Simulation summary

r2SCAN+rVV10 with HSE06 band edges gives a Pb vacancy in Pb2Te3 in C2/c (growth conditions giving the lowest defect formation energy) (remark: further charges may be stable) a ΔEf(q = -2) with the Fermi energy at the VBM of 0.67 eV.
r²SCAN gives a TiSnO4(110) slab in Cmmm (O termination above Sn, from the bulk band edges) an ionization potential of 8.41 eV.
CCSD(T) embedded in RPA+ predicts that migration of the O interstitial in zinc-blende aluminum arsenide (charge state 0) (remark: The program warned of excitonic_instability at the lowest form or on the highest hop, so an electronic state may not be the lowest; The region's orbitals weren't clearly set apart from the rest in both structures, so the two regions may not be alike) has a barrier to long-range migration in 3D of 1.48 eV.
r2SCAN+U predicts that a random solid solution of GdVxCr1−xO3 (x = 0.75) in Pnma has a volume per atom of 11.4 Å^3/atom.
r2SCAN+U gives a (100)-oriented surface of SnVO(PO4) in P-1 (O termination above Sn, from the bulk band edges) a CBM depth below vacuum of 3.64 eV.
r2SCAN+rVV10 gives a Cu2GaAlTe4(001) slab in I-4 (Ga (out of CuGa) termination above 2 Te, from the bulk band edges) a CBM depth below vacuum of 3.82 eV.
r2SCAN with HSE06 band edges predicts that Mg substituting for Zr in baddeleyite (zirconia) (remark: further charges may be stable) has a (0/2-) charge transition level above the VBM of 1.26 eV and a (0/2-) charge transition level below the CBM of 3.95 eV.
r²SCAN predicts that a Ba6In5N(10-11) slab in R-3c (In termination above Ba) has a workfunction of 2.56 eV.